Simulation summary

According to PBEsol, VSeTe (space group P6̄m2) has a DOS within ~0.2 eV of EF of 0.638 states/eV per atom, a degree of spin polarisation around EF of -31.17 % and a largest single-site spin moment (m_max) of 0.985 μ_B.
At the LDA level, ZrTiGe₂ (space group R3̄m) (-1.6% uniaxial strain along [0001]) shows a DOS within ~0.2 eV of EF of 0.269 states/eV per atom.
At the optB88-vdW level, ScVBr₆ (space group P3̄1m) (-1% uniaxial strain along [1-100]) shows a DOS within ~0.2 eV of EF of 0.735 states/eV per atom, a degree of spin polarisation around EF of 100 % and a largest single-site spin moment (m_max) of 1.903 μ_B.
According to PBEsol, fcc calcium (space group Fm3̄m) has a DOS within ~0.2 eV of EF of 1.313 states/eV per atom, a mean Fermi speed of 3.841 10⁵ m/s, a Drude plasma energy ħω_p averaged over directions of 4.282 eV and an orientation-averaged ρλ product of 11.83 10⁻¹⁶ Ω m².
At the PBE level, MnCoPd₃Pt₃ (space group Pmm2) shows a DOS within ~0.2 eV of EF of 1.129 states/eV per atom, a degree of spin polarisation around EF of -33.08 % and a largest single-site spin moment (m_max) of 3.861 μ_B.
According to PBEsol, VNbSe4 (space group Cmmm) has a DOS within ~0.2 eV of EF of 0.724 states/eV per atom, a degree of spin polarisation around EF of 14.84 % and a largest single-site spin moment (m_max) of 0.347 μ_B.
According to PBEsol, ZrTiCo₂Si₄ (space group Pm) (+3% biaxial strain in the (100) plane, other dimensions held) has a DOS within ~0.2 eV of EF of 0.548 states/eV per atom, a strain energy per atom of 28.75 meV per atom and a mean biaxial stress (tension positive) of 10.86 GPa.
According to LDA, TaMoSe₄ (space group Pm) (on the lattice of TaMoS4) has a DOS within ~0.2 eV of EF of 0.541 states/eV per atom.
According to rev-vdW-DF2, BaZrTe6 (space group Amm2) (+0.75% biaxial strain in the (001) plane) (remark: doubtful) has a DOS within ~0.2 eV of EF of 0.369 states/eV per atom.
At the PBEsol level, cubic zirconium mononitride shows a DOS within ~0.2 eV of EF of 0.327 states/eV per atom, a mean Fermi speed of 10.35 10⁵ m/s, a Hill Young's modulus EH of 406.9 GPa, an elastic stiffness constant C12 of 108.6 GPa and an elastic stiffness constant C44 of 123.2 GPa. Experimentally, ZrN (Fm-3m) has a Young's modulus of 510 GPa (fcc), a C12 of 88 GPa (rock salt) and a C44 of 138 GPa (rock salt).
At the PBE level, Ti₂Ta₂Si₃Ge (space group Pmm2) (+2.4% biaxial strain in the (001) plane) shows a DOS within ~0.2 eV of EF of 0.525 states/eV per atom.
At the rev-vdW-DF2 level, AgAlTe₂ (silver aluminium telluride) (space group R3m) (on the lattice of AgGaTe2) shows a DOS within ~0.2 eV of EF of 0.411 states/eV per atom and a mean Fermi speed of 6.123 10⁵ m/s.
At the r2SCAN level, HfNb₂N₃ (space group I4/mmm) shows a DOS within ~0.2 eV of EF of 0.314 states/eV per atom.
At the GFN1-xTB (tight binding) level, TiMoS₄ (space group P2/m) (remark: doubtful: it relaxed to a cell whose proportions differ from the given one's by over 8%) shows a DOS within ~0.2 eV of EF of 1.402 states/eV per atom, a G_VRH of 13.90 GPa and a Hill Young's modulus EH of 37.50 GPa.
According to LDA, MoTi2Se6 (space group C2/m) has a DOS within ~0.2 eV of EF of 0.621 states/eV per atom.
According to PBEsol, WSiC2 (space group P63mc) (at 5 GPa) has a DOS within ~0.2 eV of EF of 0.456 states/eV per atom.